{"formula": "BaMnAsF", "sg": "P4/nmm", "xc": "r²SCAN shifted to the HSE06 gap", "refractive index at long wavelengths": 2.58, "electronic permittivity": 6.66, "refractive index at 589 nm": 2.95, "birefringence at long wavelengths": 0.292, "birefringence at 589 nm": 0.503, "onset of direct absorption at 1 per μm [eV]": 1.88}
{"formula": "C12H15N5O8", "sg": "P-1", "xc": "r²SCAN+rVV10 shifted to the HSE06 gap", "refractive index at long wavelengths": 1.72, "electronic permittivity": 2.97, "refractive index at 589 nm": 1.77, "birefringence at long wavelengths": 0.450, "birefringence at 589 nm": 0.515, "Abbe number": 22}
{"formula": "Li2AcInS4", "sg": "I-42m", "xc": "r²SCAN shifted to the HSE06 gap", "refractive index at long wavelengths": 2.29, "electronic permittivity": 5.26, "refractive index at 589 nm": 2.40, "birefringence at long wavelengths": 0.026, "birefringence at 589 nm": 0.039, "Abbe number": 17}
{"formula": "Ca2MgO2Br2", "sg": "I4/mmm", "xc": "r²SCAN+rVV10 shifted to the HSE06 gap", "refractive index at long wavelengths": 1.85, "electronic permittivity": 3.41, "refractive index at 589 nm": 1.88, "birefringence at long wavelengths": 0.027, "birefringence at 589 nm": 0.030, "Abbe number": 41}
{"formula": "Ca3Th2HfP6", "sg": "C2/m", "xc": "r²SCAN shifted to the HSE06 gap", "refractive index at long wavelengths": 3.52, "electronic permittivity": 12.4, "refractive index at 589 nm": 3.70, "birefringence at long wavelengths": 0.312, "birefringence at 589 nm": 0.545, "onset of direct absorption at 1 per μm [eV]": 1.12}
{"formula": "NaNpGeO5", "sg": "C2/c", "xc": "r²SCAN shifted to the HSE06 gap", "refractive index at long wavelengths": 1.86, "electronic permittivity": 3.45, "refractive index at 589 nm": 1.90, "birefringence at long wavelengths": 0.085, "birefringence at 589 nm": 0.094, "Abbe number": 30}
{"formula": "Au2S (gold(I) sulfide)", "sg": "Pn-3m", "xc": "r²SCAN shifted to the HSE06 gap + spin-orbit coupling", "refractive index at long wavelengths": 2.65, "electronic permittivity": 7.02, "refractive index at 589 nm": 2.88, "onset of direct absorption at 1 per μm [eV]": 2.51, "calculated onset above band gap [eV]": 0.06, "onset of direct absorption at 10 per μm [eV]": 3.30}
{"formula": "Ba3Al4O9", "sg": "P-1", "xc": "r²SCAN shifted to the HSE06 gap", "refractive index at long wavelengths": 1.70, "electronic permittivity": 2.87, "refractive index at 589 nm": 1.72, "birefringence at long wavelengths": 0.017, "birefringence at 589 nm": 0.018, "Abbe number": 52}
{"formula": "SrAlF5 (strontium aluminum fluoride)", "sg": "P21/c", "xc": "r²SCAN shifted to the HSE06 gap", "refractive index at long wavelengths": 1.42, "electronic permittivity": 2.03, "refractive index at 589 nm": 1.43, "birefringence at long wavelengths": 0.012, "birefringence at 589 nm": 0.012, "Abbe number": 130}
{"formula": "AgPSe4", "sg": "P-1", "xc": "r²SCAN+rVV10 shifted to the HSE06 gap", "refractive index at long wavelengths": 3.27, "electronic permittivity": 10.7, "refractive index at 589 nm": 2.98, "birefringence at long wavelengths": 1.097, "birefringence at 589 nm": 0.690, "onset of direct absorption at 1 per μm [eV]": 1.13}
{"formula": "NH4F (ammonium fluoride)", "sg": "P63mc", "xc": "r²SCAN+rVV10 shifted to the HSE06 gap", "refractive index at long wavelengths": 1.32, "electronic permittivity": 1.74, "refractive index at 589 nm": 1.32, "birefringence at long wavelengths": 0.000, "birefringence at 589 nm": 0.000, "Abbe number": 91, "measured": "refractive index 1.315 (solid, at 589 nm, hexagonal)"}
{"formula": "CrOF3 (chromium oxide trifluoride)", "sg": "P41", "xc": "r²SCAN+U shifted to the HSE06 gap", "refractive index at long wavelengths": 1.83, "electronic permittivity": 3.33, "refractive index at 589 nm": 1.87, "birefringence at long wavelengths": 0.020, "birefringence at 589 nm": 0.020, "Abbe number": 26}
{"formula": "C21H14F2O2", "sg": "P-1", "xc": "r²SCAN+rVV10 shifted to the HSE06 gap", "refractive index at long wavelengths": 1.86, "electronic permittivity": 3.48, "refractive index at 589 nm": 1.97, "birefringence at long wavelengths": 0.520, "birefringence at 589 nm": 0.685, "Abbe number": 8.4}
{"formula": "AmAsO4 (americium arsenate)", "sg": "I41/a", "xc": "r²SCAN shifted to the HSE06 gap", "refractive index at long wavelengths": 1.90, "electronic permittivity": 3.61, "refractive index at 589 nm": 1.93, "birefringence at long wavelengths": 0.002, "birefringence at 589 nm": 0.003, "Abbe number": 43}
{"formula": "LiAmF4", "sg": "I41/a", "xc": "r²SCAN shifted to the HSE06 gap", "refractive index at long wavelengths": 1.54, "electronic permittivity": 2.36, "refractive index at 589 nm": 1.55, "birefringence at long wavelengths": 0.021, "birefringence at 589 nm": 0.022, "Abbe number": 85}
{"formula": "Ca8Sb4H2O", "sg": "I4/mmm", "xc": "r²SCAN shifted to the HSE06 gap", "refractive index at long wavelengths": 2.81, "electronic permittivity": 7.88, "refractive index at 589 nm": 3.38, "birefringence at long wavelengths": 0.046, "birefringence at 589 nm": 0.128, "onset of direct absorption at 1 per μm [eV]": 1.87}
{"formula": "Tl2HgSiSe4", "sg": "I-42m", "xc": "r²SCAN+rVV10 shifted to the HSE06 gap", "refractive index at long wavelengths": 2.97, "electronic permittivity": 8.82, "refractive index at 589 nm": 3.69, "birefringence at long wavelengths": 0.158, "birefringence at 589 nm": 0.109, "onset of direct absorption at 1 per μm [eV]": 1.96}
{"formula": "RbTl(SO4)2", "sg": "R32", "xc": "r²SCAN shifted to the HSE06 gap", "refractive index at long wavelengths": 1.70, "electronic permittivity": 2.89, "refractive index at 589 nm": 1.73, "birefringence at long wavelengths": 0.054, "birefringence at 589 nm": 0.066, "Abbe number": 27}
{"formula": "BH3Se", "sg": "Pmc21", "xc": "r²SCAN+rVV10 shifted to the HSE06 gap", "refractive index at long wavelengths": 1.89, "electronic permittivity": 3.57, "refractive index at 589 nm": 1.93, "birefringence at long wavelengths": 0.284, "birefringence at 589 nm": 0.315, "Abbe number": 32}
{"formula": "RbUS3", "sg": "Pm-3m", "xc": "r²SCAN+rVV10 shifted to the HSE06 gap", "refractive index at long wavelengths": 2.81, "electronic permittivity": 7.90, "refractive index at 589 nm": 2.79, "onset of direct absorption at 1 per μm [eV]": 1.58, "calculated onset above band gap [eV]": 0.00, "onset of direct absorption at 10 per μm [eV]": 1.71}
{"formula": "CsKRhF6", "sg": "P312", "xc": "r²SCAN shifted to the HSE06 gap", "refractive index at long wavelengths": 1.48, "electronic permittivity": 2.19, "refractive index at 589 nm": 1.50, "birefringence at long wavelengths": 0.012, "birefringence at 589 nm": 0.017, "onset of direct absorption at 1 per μm [eV]": 2.46}
{"formula": "Zn2VN3", "sg": "Cmc21", "xc": "r²SCAN shifted to the HSE06 gap", "refractive index at long wavelengths": 2.73, "electronic permittivity": 7.46, "refractive index at 589 nm": 2.97, "birefringence at long wavelengths": 0.165, "birefringence at 589 nm": 0.236, "onset of direct absorption at 1 per μm [eV]": 2.55}
{"formula": "CsRbRuF6", "sg": "P312", "xc": "r²SCAN shifted to the HSE06 gap", "refractive index at long wavelengths": 1.46, "electronic permittivity": 2.13, "refractive index at 589 nm": 1.47, "birefringence at long wavelengths": 0.013, "birefringence at 589 nm": 0.014, "onset of direct absorption at 1 per μm [eV]": 6.09}
{"formula": "Tl2AuInBr6", "sg": "P1", "xc": "r²SCAN+rVV10 shifted to the HSE06 gap", "refractive index at long wavelengths": 2.19, "electronic permittivity": 4.82, "refractive index at 589 nm": 2.31, "birefringence at long wavelengths": 0.112, "birefringence at 589 nm": 0.115, "Abbe number": 13}